| compound | system | functional | result |
|---|---|---|---|
| aqueous [Au(C3H4N2)(OH)] complex | linear, singlet, ligand bound by 1 ring N, protonated at ring N; ligand, in any protonation state: imidazole | ωB97M-V/SMD//B3LYP-D4 with no outer waters | Wiberg bond order between gold and the coordinated ring nitrogen 0.39; Au–OH Wiberg bond index 0.42 |
| aqueous species Au(C2H3N3)(H2O)⁺ | linear, singlet, ligand bound by 1 ring N, protonated at ring N; ligand, in any protonation state: 1,2,4-triazole | ωB97M-V/SMD//B3LYP-D4 with no outer waters | Wiberg bond order between gold and the coordinated ring nitrogen 0.45; Au–O(H2O) WBI 0.28 |